- ordered Hg0.25Zn0.75S0.5Se0.5 (space group P3m1, no. 156): r²SCAN electron band mass 0.13 m0
- ordered Mg0.5Zn1.5SiS4 (space group R-3m, no. 166): r²SCAN electron band mass 0.21 m0
- Lu2Si2O7 (space group Fd-3m, no. 227): HLE17 electron band mass 0.42 m0
- H2Pb2Se2BrCl (space group Cm, no. 8): MVS electron band mass 0.68 m0
- AlYO3 (space group Imma, no. 74): r²SCAN electron band mass 0.78 m0
- Zn2OCl2 (space group P-3m1, no. 164): PBEsol+D3 electron band mass 0.29 m0
- ordered SiS0.5Te0.5Se (space group Cm, no. 8): r²SCAN+D3(BJ) electron band mass 0.69 m0
- HgAg2Cl2Br2 (space group C2, no. 5): SCAN electron band mass 0.34 m0
- ordered CsK0.5Rb0.5Se0.5S0.5 (space group I212121, no. 24): GAM electron band mass 0.32 m0
- RbKAsOF5 (space group Imm2, no. 44): HSE06 electron band mass 0.72 m0
- ordered Ba0.5Sr1.5SnS4 (space group C2, no. 5): HISS electron band mass 0.41 m0
- CsNa2CuO2 (space group I4/mmm): AM05 electron band mass 0.52 m0
- K2NaSbS2Se2 (space group Fmm2): MN15-L (remark: doubtful) electron band mass 0.83 m0
- LiGePSe (space group R3m, no. 160): OFR2 (remark: doubtful: the gap is so narrow that the bands may be inverted) electron band mass 0.10 m0
- InKCs2Cl6 (space group R-3, no. 148): PBEsol electron band mass 0.58 m0
- Li2NaSeCl (space group I4mm, no. 107): PBEsol electron band mass 0.38 m0